Simulation summary

We ran DD-r²SCAN on Ti on Hf's site next to interstitial Li in monoclinic HfO2 [P21/c] (in its lowest form at each charge) (remark: the supercell may bias an open shell's anisotropy; not checked against measurements) and found that its rate of change of formation energy with (001) in-plane biaxial tensile strain at charge 0 is 4 meV/% and its strain derivative of the defect formation energy under uniaxial tension along [100], charge state 0 is -15 meV/%.